SevenNet-0 (machine-learned potential) predicts that K2HfRuO6 (Fm-3m) has a polycrystalline P-wave velocity of 7.161 km s⁻¹, an isotropic aggregate VS of 3.902 km s⁻¹ and a ΘD (elastic) of 550.1 K.
DFT-PBEsol predicts that tetragonal La2Sc4In3Ga3 (I4/mmm) has a polycrystalline P-wave velocity of 4.160 km s⁻¹, an isotropic aggregate VS of 2.178 km s⁻¹ and a ΘD (elastic) of 257.4 K.
DFT-r2SCAN gives monoclinic Mg2Cd3Se3S2 (Cm) a polycrystalline P-wave velocity of 4.203 km s⁻¹, an isotropic aggregate VS of 1.984 km s⁻¹ and a ΘD (elastic) of 223.6 K.
DFT-PBEsol predicts that orthorhombic CdZn3Te2Se2 (Pmm2) has a polycrystalline P-wave velocity of 3.837 km s⁻¹, an isotropic aggregate VS of 1.984 km s⁻¹ and a ΘD (elastic) of 222.0 K.
DFT-PBEsol gives monoclinic La4Ir4NiPd (C2/m) a polycrystalline P-wave velocity of 3.694 km s⁻¹, an isotropic aggregate VS of 1.502 km s⁻¹ and a ΘD (elastic) of 184.2 K.
PET-OMAD-S (machine-learned potential) predicts that cubic Ba3BiO (Pm-3m) has a polycrystalline P-wave velocity of 3.206 km s⁻¹, an isotropic aggregate VS of 1.859 km s⁻¹ and a ΘD (elastic) of 194.9 K.
DFT-PBEsol predicts that monoclinic Ta2CrMn2V (C2/m) has a polycrystalline P-wave velocity of 5.505 km s⁻¹, an isotropic aggregate VS of 2.681 km s⁻¹ and a ΘD (elastic) of 377.8 K.
DFT-PBEsol predicts that tetragonal FeIrCu2 (P4mm) (remark: not the ground state) has a polycrystalline P-wave velocity of 4.951 km s⁻¹, an isotropic aggregate VS of 2.903 km s⁻¹ and a ΘD (elastic) of 420.2 K.
HISS predicts that monoclinic Mg2ZnCdSe4 (Cm) has a polycrystalline P-wave velocity of 4.343 km s⁻¹, an isotropic aggregate VS of 2.157 km s⁻¹ and a ΘD (elastic) of 243.9 K.
DFT-PBEsol predicts that monoclinic Cs4BiSb3N4 (Cm) has a polycrystalline P-wave velocity of 2.041 km s⁻¹, an isotropic aggregate VS of 1.133 km s⁻¹ and a ΘD (elastic) of 114.1 K.
MACE-MPA-0 (machine-learned potential) predicts that cubic ScReNi4 (F-43m) has a polycrystalline P-wave velocity of 5.174 km s⁻¹, an isotropic aggregate VS of 2.389 km s⁻¹ and a ΘD (elastic) of 341.3 K.
DFT-PBEsol gives monoclinic Hf3ZnCd2Ga6 (C2/m) a polycrystalline P-wave velocity of 4.284 km s⁻¹, an isotropic aggregate VS of 2.379 km s⁻¹ and a ΘD (elastic) of 306.5 K.
DFT-PBEsol gives monoclinic HfZrTi2Si2 (Cm) a polycrystalline P-wave velocity of 6.287 km s⁻¹, an isotropic aggregate VS of 3.763 km s⁻¹ and a ΘD (elastic) of 483.2 K.
PET-MAD-S 1.6 (machine-learned potential) gives cubic Ti6PtAl (Pm-3) a polycrystalline P-wave velocity of 5.218 km s⁻¹, an isotropic aggregate VS of 2.507 km s⁻¹ and a ΘD (elastic) of 331.2 K.
PET-OMAD-S (machine-learned potential) gives cubic Ta3Pd (Pm-3n) a polycrystalline P-wave velocity of 4.556 km s⁻¹, an isotropic aggregate VS of 2.451 km s⁻¹ and a ΘD (elastic) of 317.3 K.
PET-OMat-S (machine-learned potential) predicts that cubic Ti3SnC (Pm-3m) has a polycrystalline P-wave velocity of 5.869 km s⁻¹, an isotropic aggregate VS of 2.755 km s⁻¹ and a ΘD (elastic) of 371.8 K.